With r2SCAN+rVV10, we obtain for aluminum replacing hafnium paired with a vacancy of oxygen at the 180-degree domain wall on (010) in polar orthorhombic (Pca21) HfO2 (tetragonal order retained and polar layers in registry across the DW, defect charge +1, sites (0, 0, 0) and (0.25, -0.25, -0.25) of the nonpolar reference cell, O site coordination 3, 1 pair/53 Å² of DW, DW propagation by intra-tetrahedral O displacement) (remark: not checked against measurements) a barrier for the same area of wall without the defect of 0.264 eV.

Calculations on yttrium replacing hafnium paired with a vacancy of oxygen at the 180-degree domain wall on (010) in polar orthorhombic (Pca21) HfO2 (with the tetragonal pattern reversed and the polar layers in register, which is locally Pbca, charge +1, defect at (0, 0, 0) and (0.25, -0.25, 0.25) of the non-polar parent's cell, 3-fold O site, one defect per 53 Å² of wall, wall moving with oxygen staying in its cation tetrahedron) with HSE06 on r2SCAN+rVV10 geometries (remark: not checked against measurements) yield a barrier for the same area of wall without the defect of 1.934 eV.

Calculations on substitutional scandium at the Hf site in the 180° polarization domain wall lying on (100) in Pca2_1 HfO2 (with the tetragonal pattern reversed and the polar layers in register, charge -1, defect at (0, 0, 0) of the non-polar parent's cell, one defect per 51 Å² of wall, wall moving with oxygen crossing the cation plane) with PBEsol on r2SCAN+rVV10 geometries (remark: not checked against measurements) yield a barrier for the same area of wall without the defect of 0.103 eV.

Calculations on Si_Al substitutional defect at the 180° DW on (21-30) in wz-AlN (IDB* wall with kinks 2½ cells apart that move as it steps, under +2% biaxial strain transverse to the polar axis, one defect of charge +1 per 82 Å² of wall) with r2SCAN+rVV10 (remark: not checked against measurements) yield a barrier for the same area of wall without the defect of 0.835 eV.

With r2SCAN on r2SCAN+rVV10 geometries, we obtain for substitutional hydrogen at the O site in the 180° polarization domain wall lying on (010) in Pca2_1 HfO2 (no sign change of the tetragonal X_2⁻ mode, polar layers in register, net charge +1, defect at fractional position (0.25, 0.75, 0.25) of the nonpolar parent, O site with CN = 3, wall area 53 Å² per defect, wall migration by the shift-inside path (O stays in its cation tetrahedron)) (remark: not checked against measurements) a barrier for the same area of wall without the defect of 0.282 eV.

Calculations on substitutional lanthanum at the Hf site in the 180° polarization domain wall lying on (010) in Pca2_1 HfO2 (tetragonal mode in antiphase across the wall, in-register polar layers (Pbca-like), -1 charge state, defect position (0, 0, 0) in nonpolar parent cell units, one defect every 53 Å² of wall, wall motion via oxygen crossing the cation layer) with r2SCAN+rVV10 (remark: not checked against measurements) yield a barrier for the same area of wall without the defect of 0.826 eV.

With r2SCAN on r2SCAN+rVV10 geometries, we obtain for a complex of substitutional manganese on the titanium site and one oxygen vacancy at a (100) 180° domain wall in tetragonal PbTiO3 (coherently strained to SrTiO3 in the ab plane, complex in the 0 charge state occupying (0.5, 0.5, 0.5) and (0.5, 0.5, 0) of the nonpolar parent structure, one every 65 Å² of wall, wall moves with no bowing or kinks allowed) (remark: not checked against measurements) a barrier for the same area of wall without the defect of 0.330 eV.

With PBEsol on r2SCAN+rVV10 geometries, we obtain for a proton bound to O at the 180° domain wall on (11-20) in R3c LiTaO3 (Y domain wall, defect in charge state +1 at fractional (0.625, 0.875, 0.25) of the non-polar rhombohedral parent cell, 81 Å² of wall area per defect) (remark: not checked against measurements) a barrier for the same area of wall without the defect of 0.105 eV.